Simulation summary

Compound & Functional & Remark & Minimum Mo(ads)-Mo(surf) bond distance [Å] & Nearest-neighbour N_ads–Mo_surf distance [Å] & Nearest-neighbour Cl_ads–Mo_surf distance [Å] & Maximum C-C bond length within the adsorbate [Å] & r$_{max}$(Mo–N), adsorbate-internal bonds [Å] & d(C–N) in the adsorbate [Å] \\
\hline
Mo((CH3)3CN)2Cl2 adsorbed on Mo(110) & rev-vdW-DF2 & some starts fell apart, so it may be short-lived & 2.55 & 1.99 & 2.55 & 1.54 & 1.95 & 1.47 \\